Simulation summary

r²SCAN predicts that Ag2CuAsO4 in P1 (remark: without LO-TO splitting) has a highest Γ-point phonon frequency of 824 cm^-1.
r²SCAN predicts that In₁₂RhLa₄ in Im3̄m has an EPC constant λ of 0.29, a Σλ_ν/λ for the three lowest phonon branches (ν = 1–3) of 11 %, a superconducting transition temperature of 0.00 K, an anisotropic superconducting transition temperature of 0.00 K, an electronic heat capacity coefficient renormalised by electron-phonon coupling of 17 mJ/(K² mol of formula units) and a density of states at the Fermi level for both spins of 0.33 per eV per atom.